Computed values

1. strontium tellurate (I4$_{1}$/a), neutral vacant O site, supercell of 24 atoms: DFT (r2SCAN) mean radial displacement of the defect's first coordination shell (positive outward) -0.058 angstrom, maximum atomic displacement in the host lattice 0.472 angstrom
2. CuAgMnSiS$_{4}$ (I$\bar{4}$): DFT-PBEsol mean atomic volume 19 Å^3/atom
3. TaW3Se6Te2 (Pmm2): HSE06+D3(BJ) density of states within about 0.4 eV of the Fermi energy 0.172 states/eV per atom
4. Al$_{4}$CN$_{2}$O (I$\bar{4}$2m), neutral N on the C site, supercell of 40 atoms: DFT (r2SCAN) (remark: doubtful) net spin magnetisation per cell 0.407 Bohr magnetons, maximum local spin moment 0.003 Bohr magnetons
5. ordered Hf$_{0.75}$Ti$_{0.25}$Se$_{2}$ (R$\bar{3}$m): vdW-DF3-opt1 (remark: doubtful: the gap is so narrow that the bands may be crossed or inverted) calculated E$_{g}$ (direct) 0.033 eV
6. ordered Rb$_{0.5}$K$_{0.5}$C (Pnma), (010) surface plane, d$_{slab}$ = 11.4 Å: DFT-PBEsol VBM depth below vacuum 3.5 eV
7. Mg$_{3}$Cd$_{4}$S$_{6}$Se (Cm): DFT (r2SCAN) unit cell dimension a 13.63 angstrom, lattice parameter b 4.120 angstrom, lattice constant c 12.32 angstrom
8. Cd4HgS4Se (Imm2), (010) surface, 8.3 Å film: hybrid DFT (HSE06) calculated energy band gap 2.0 eV
9. CrAl (P4/nmm): PBEsol+DMFT highest long-lived on-site d-electron moment in the paramagnetic (PM) phase 0.209 Bohr magnetons, max. d-shell μ$_{inst}$ 1.946 Bohr magnetons
10. LiAgC2 (P-6m2), (11-20) surface, 9.4 Å film: DFT-PBEsol VBM depth below vacuum 5.9 eV
11. elemental silver: DFT-PBEsol density of states within about 0.2 eV of the Fermi energy 0.264 states/eV per atom, ⟨v$_{F}$⟩ 14.12 10⁵ m/s
12. CaF2-type platinum dialuminide, Li-on-Pt substitution, substitution level 1/16: hybrid DFT (HSE06) density of states within about 0.4 eV of the Fermi energy 0.313 states/eV per atom
13. HfZrC (P3m1): DFT (r2SCAN) unit cell dimension a 3.302 angstrom, lattice constant c 5.383 angstrom
14. Ca$_{3}$Au$_{2}$AgIn$_{3}$ (P$\bar{6}$2m): DFT-PBEsol (remark: without LO-TO splitting) highest optical phonon frequency at Γ 184 cm-1
15. Ca$_{2}$MgRh$_{2}$ (P4/mbm): DFT (LDA) (remark: doubtful: it includes the strain energy of another functional's geometry) formation energy per atom -0.4 eV atom⁻¹
16. RbAg$_{3}$Te$_{2}$ (P$\bar{3}$m1): DD-RSH-CAM calculated widest DOS gap near the Fermi level E$_{F}$ 3.336 eV, calculated energy gap between occupied and unoccupied states 3.336 eV
17. Ir$_{2}$Pt, (010) film, thickness of about 12 Å, with substitution of the outermost Ir by Rh: vdW-DF-cx workfunction 5.6 eV
18. NbPdCu$_{4}$ (F$\bar{4}$3m), neutral B at an interstitial site, supercell of 24 atoms: hybrid DFT (HSE06) density of states within about 0.4 eV of the Fermi energy 0.335 states/eV per atom
19. Zr$_{2}$GaN (R3m), (11$\bar{2}$0) surface plane, d$_{slab}$ = 9.7 Å: DFT-PBEsol density of states within about 0.2 eV of the Fermi energy 0.612 states/eV per atom
20. ordered Hg$_{0.6}$Zn$_{0.4}$Te (C2), (100) surface plane, d$_{slab}$ = 10.0 Å: DFT-PBEsol electron affinity 4.0 eV
21. HfTi$_{2}$C$_{2}$N (P3m1), neutral vacant C site (next to 6 Ti), supercell of 54 atoms: r²SCAN+rVV10+SOC density of states within about 0.4 eV of the Fermi energy 0.234 states/eV per atom
22. HfZrMoSi2 (Cmmm): DFT-PBEsol isotropic aggregate V$_{P}$ 6.303 km s⁻¹, isotropic aggregate V$_{S}$ 3.725 km s⁻¹, θ$_{D}$^el 482.4 K
23. NaAg2InCl6 (R3), Sn substituting for In, 1 in 4: DFT (r2SCAN) unit cell dimension a 6.826 angstrom, lattice constant c 18.24 angstrom, average of the 6 shortest interatomic distances from the doping site 2.632 angstrom, change in average atomic volume 0.954 %
24. TiSi$_{2}$C$_{3}$ (Imm2), Ga-on-Si substitution, substitution level 1/10: DFT (r2SCAN) unit cell dimension a 3.151 angstrom, lattice parameter b 9.619 angstrom, lattice constant c 4.512 angstrom, average of the 4 shortest interatomic distances from the doping site 2.037 angstrom, change in average atomic volume 1.294 %